Simulation summary

When the band of the wag of NH2 bonded to Si (mixed with the motion of the slab's own bonds; one mode per cell) at the reacting site after the step NH3(g) → NH2* + H* (at two bonded surface atoms (bare Si and bare Si)) on otherwise H-covered Si(110) (1.3 nm² cell) is calculated with r2SCAN+rVV10 (remark: the product may have lower forms), the vibrational frequency in the harmonic approximation is 434 cm^-1.
We ran r2SCAN+rVV10 on a loss peak (mostly the bend of OH bonded to Si) in the infrared difference spectrum (after less before, reacting groups only, field normal to the surface, 20 cm-1 line width) of the step O-Hf(C5H5)(NMe2)2* → O-HfH(C5H5)(NMe2)* + MeN=CH2 (earlier: HfCp(NMe2)3 binds at O-H and loses NMe2 as HNMe2) on SiO2(101) (α-cristobalite, 4.9 single silanols/nm²) (cell covering 1.6 square nanometres) (remark: such values missed their lab check in r2SCAN+rVV10; the product may have lower forms) and found that its vibrational frequency in the harmonic approximation is 1187 cm^-1.
We ran r2SCAN+rVV10 on the band of the antisymmetric stretch of H bonded to two Si (one mode per cell) at the reacting site after the step H* + H* → H2(g) (with both atoms from the first of two neighbouring top atoms that aren't dimerised (SiH-H and SiH-H); each site atom also has an outer H) on H-covered Ge(001)-2×1, with its top layer of Si (cell covering 2.6 square nanometres) (remark: the product may have lower forms) and found that its vibrational frequency in the harmonic approximation is 1618 cm^-1 and its harmonic frequency with H replaced by D is 1152 cm^-1.
When the band of the rock of NH2 bonded to Al (mixed with the Al-N stretch of NH2 bonded to Al; motion of the slab's own bonds; 7 modes per cell) at the reacting site before the step N-H* + HfCl4 → N-HfCl3* + HCl on (10-10) surface of AlN with one NH2 group bonded to each outermost aluminum and one hydrogen atom to each outermost nitrogen (cell covering 0.9 square nanometres) is calculated with HSE06-D3(BJ), the intensity-weighted harmonic frequency ΣI_iω_i/ΣI_i is 746 cm^-1.
We ran r2SCAN+rVV10 on a gain peak (mostly the bend of CH bonded to two C; the highest in wavenumber of 3 such) in the infrared difference spectrum (after less before, reacting groups only, field normal to the surface, 20 cm-1 line width) of the step OH* + aniline → NHPh* + H2O on hydroxylated monoclinic HfO2(-111), with 2.3 terminal OH and 2.3 bridging OH per nm² (1.3 nm² cell) (remark: such values missed their lab check in r2SCAN+rVV10; the product may have lower forms) and found that its vibrational frequency in the harmonic approximation is 1511 cm^-1.
When B on Ge's site in zinc-blende SiGe in F-43m (an ordered alloy, charge -1, Td symmetry, local vibrational mode: the highest of 2, 3-fold degenerate) is calculated with RPBE at r2SCAN's lattice, the harmonic wavenumber for a supercell of 64 lattice sites with single-k-point sampling is 610 cm^-1.
When interstitial H (H_i) in rhombohedral LaAlO3 (charge +1, C1 symmetry, local vibrational mode: the highest of 3, mainly a stretch of O-H) is calculated with DFT-r2SCAN (remark: rough, as the stretch pulls hard on its neighbours), the vibrational frequency in the harmonic approximation is 3289 cm^-1, the ω_harm (defect H → D) is 2398 cm^-1 and the harmonic wavenumber after ¹⁶O → ¹⁸O isotopic substitution of one oxygen atom 0.98 Å from the defect's hydrogen is 3278 cm^-1.
We ran ωB97X-D3(BJ) on gaseous PtOBr2⁺ (doublet, cation of: dibromooxoplatinum) and found that its harmonic vibrational frequency of mode 1 of 6 (ascending order) is 84 cm^-1, its harmonic vibrational frequency of mode 2 of 6 (ascending order) is 123 cm^-1, its harmonic vibrational frequency of mode 3 of 6 (ascending order) is 182 cm^-1, its harmonic vibrational frequency of mode 4 of 6 (ascending order) is 306 cm^-1, its harmonic vibrational frequency of mode 5 of 6 (ascending order) is 332 cm^-1 and its harmonic vibrational frequency of mode 6 of 6 (ascending order) is 928 cm^-1.
We ran DFT-r2SCAN on the complex formed by O-site N and Zn-site Al (N_O–Al_Zn) in ZnO (charge 0, Cs symmetry, local vibrational mode: the 4th highest of 9) (remark: its lab check passed, but had no case like this) and found that its vibrational frequency in the harmonic approximation is 644 cm^-1 and its harmonic vibrational frequency with the defect's ¹⁴N replaced by ¹⁵N is 643 cm^-1.
We ran DFT-PBEsol on the band of the symmetric N-H stretch of NH2 bonded to Mo (one mode per cell) at the reacting site after the step N-MoCl4* + NH3 → N-MoCl3(NH2)* + HCl (earlier: MoCl5 binds at N-H and loses Cl as HCl; one surface proton had also moved) on β-Si3N4(0001) surface terminated with 6.0 NH2 and 6.0 NH per nm² (cell covering 1.5 square nanometres) (remark: such values missed their lab check in r2SCAN+rVV10; the product may have lower forms) and found that its vibrational frequency in the harmonic approximation is 3374 cm^-1.
When gaseous VH3⁻ (quartet, anion of: vanadium trihydride) is calculated with ωB97X-D3(BJ), the harmonic vibrational frequency of mode 1 of 6 (ascending order) is 479 cm^-1, the harmonic vibrational frequency of mode 2 of 6 (ascending order) is 480 cm^-1, the harmonic vibrational frequency of mode 3 of 6 (ascending order) is 494 cm^-1, the harmonic vibrational frequency of mode 4 of 6 (ascending order) is 1314 cm^-1, the harmonic vibrational frequency of mode 5 of 6 (ascending order) is 1315 cm^-1 and the harmonic vibrational frequency of mode 6 of 6 (ascending order) is 1387 cm^-1.
When the band of the O-H stretch of weakly hydrogen-bonded OH bonded to three In (the lower in wavenumber of 2 such; one mode per cell) at the reacting site after the step O-H* + HfCl4 → O-HfCl3* + HCl on hydroxylated bixbyite-type In2O3(111) (3.4 bridging OH nm⁻²) (cell covering 1.8 square nanometres) is calculated with rev-vdW-DF2 (remark: such values missed their lab check in r2SCAN+rVV10; noisy force constants; the product may have lower forms), the vibrational frequency in the harmonic approximation is 3395 cm^-1.
We ran DFT-r2SCAN on the complex formed by interstitial H and a Ga monovacancy (H_i–V_Ga) in GaN (charge -2, Cs symmetry, local vibrational mode: the 2nd highest of 4, a bend or wag of H across its bond to N) and found that its vibrational frequency in the harmonic approximation is 1043 cm^-1 and its ν̃_harm (¹⁴N → ¹⁵N at an N 1.03 Å from the defect H) is 1041 cm^-1.
We ran RPBE at r2SCAN's lattice on the complex formed by a Zr monovacancy and Hf-site Si (V_Zr–Si_Hf) in HfZrO4 in Pc, monoclinic (polar orthorhombic phase, Hf and Zr in alternate (001) planes, charge -4, C1 symmetry, local vibrational mode: the 2nd highest of 4, mainly a stretch of O-Si) (remark: its lab check passed, but had no case like this) and found that its vibrational frequency in the harmonic approximation is 883 cm^-1.
We ran RPBE at r2SCAN's lattice on the complex formed by interstitial O and interstitial H (O_i–H_i) in 4H-SiC in P63mc, hexagonal (4H polytype, charge -1, Cs symmetry, local vibrational mode: the 2nd highest of 4) (remark: the structure may be metastable in r2SCAN) and found that its vibrational frequency in the harmonic approximation is 1420 cm^-1.
We ran PBEsol at r2SCAN's lattice on the complex formed by interstitial H and Al-site C (H_i–C_Al) in sapphire (Al2O3) (charge +2, C1 symmetry, local vibrational mode: the highest of 6, mainly a stretch of O-H) (remark: may depend on the cell's size and k-points; rough, as the stretch pulls hard on its neighbours) and found that its vibrational frequency in the harmonic approximation is 2534 cm^-1.